Simulation summary

compound	case	theory	remark	result
a-InGaZnO (In:Ga:Zn = 2:3:1)	In atom (bonded to 6 O; 3.80 Å from the defect) at an O vacancy with one H 5.5 Å away (charge +1; as H on metal; the missing O was bonded to 1 In and 2 Ga; the metals nearest to the vacant site are Ga at 1.8 Å, Ga at 2.1 Å, In at 2.3 Å, Ga at 2.8 Å and Ga at 3.3 Å)	LAK on r2SCAN geometries	such values missed their lab check, which had only other elements; a learned potential made the glass	C_Q(¹¹⁵In) 92 MHz
amorphous In-Zn oxide (In:Zn = 2:1)	In atom (bonded to 5 O at 2.09 to 2.31 Å), defect-free, quenched sample 8	HSE06 on r2SCAN geometries	such values missed their lab check, which had only other elements; a learned potential made the glass	C_Q(¹¹⁵In) 226 MHz
a-InGaZnO (In:Ga:Zn = 1:2:1)	In atom (bonded to 6 O at 2.05 to 2.30 Å), undefected host, quenched structure no. 7	r2SCAN	such values missed their lab check, which had only other elements; a learned potential made the glass	C_Q(¹¹⁵In) -204 MHz; EFG tensor asymmetry 0.31
a-InGaO (In:Ga = 2:1)	In atom (bonded to 6 O; 2.73 Å from the defect) at interstitial H (charge +1; as a hydroxyl; nearest metals In at 2.6 Å, Ga at 2.6 Å, In at 2.7 Å, In at 2.8 Å and In at 3.5 Å)	r2SCAN	such values missed their lab check, which had only other elements; a learned potential made the glass	C_Q(¹¹⁵In) 283 MHz; EFG tensor asymmetry 0.53
a-InGaZnO (In:Ga:Zn = 10:1:1)	In atom (bonded to 6 O; 3.70 Å from the defect) at an O vacancy holding one H (charge +1; as H on metal; the missing O was bonded to 2 Ga and 1 Zn; nearest metals Ga at 1.8 Å, Zn at 1.9 Å, Ga at 2.8 Å, Ga at 3.2 Å and In at 3.5 Å)	LAK on r2SCAN geometries	such values missed their lab check, which had only other elements; a learned potential made the glass	C_Q(¹¹⁵In) 163 MHz
amorphous In-Ga-Zn oxide (In:Ga:Zn = 3:1:2)	In atom (bonded to 6 O; 3.69 Å from the defect) at interstitial H (charge -1; as H on metal; nearest metals In at 1.9 Å, In at 2.0 Å, Zn at 2.3 Å, Zn at 2.8 Å and In at 3.2 Å)	r2SCAN	such values missed their lab check, which had only other elements; a learned potential made the glass; usually not the lowest form at this charge	C_Q(¹¹⁵In) 337 MHz; EFG tensor asymmetry 0.31
a-InGaO (In:Ga = 1:1)	In atom (bonded to 6 O; 2.94 Å from the defect) at an O vacancy holding two H (charge +2; as one H on metal and a hydroxyl; the missing O was bonded to 3 Ga; nearest metals Ga at 1.9 Å, Ga at 2.0 Å, Ga at 2.4 Å, In at 3.3 Å and Ga at 3.3 Å)	HSE06 on r2SCAN geometries	such values missed their lab check, which had only other elements; a learned potential made the glass; the sign means little, as η is near 1	C_Q(¹¹⁵In) 73 MHz
a-InGaZnO (In:Ga:Zn = 3:2:1)	In atom (bonded to 5 O; 3.59 Å from the defect) at an O vacancy (charge 0; the missing O was bonded to 1 In and 2 Ga; nearest metals Ga at 1.5 Å, Ga at 1.7 Å, In at 2.7 Å, Ga at 3.3 Å and Zn at 3.6 Å)	r2SCAN	such values missed their lab check, which had only other elements; a learned potential made the glass	C_Q(¹¹⁵In) -210 MHz; EFG tensor asymmetry 0.53